{"compound": "reaction Ti(CH3)2Cp2* → Ti(CH3)2(Cp)* + (Cp)* on Si-terminated C54-TiSi2(111) precovered with 13.2 H per nm²", "system": "surface cell area 1.82 nm²", "method": "rev-vdW-DF2", "remark": "the layer has a lower arrangement that the search missed; the surface itself rearranges; counts from the reactant's rearranged layer; the top may be too high, as its layer is in a higher form than the reactant's; the search may have missed a lower arrangement of the layer; may include a further rebuilding of the surface; a lower path may have been missed", "breaking Ti-C bond distance at the TS [Å]": 3.19, "magnitude of the imaginary vibrational wavenumber at the saddle point, slab kept rigid [1/cm]": 38, "transition-state net Bader charge of the adsorbate [e]": -0.09, "zero-point vibrational energy correction to the forward reaction barrier [eV]": -0.08}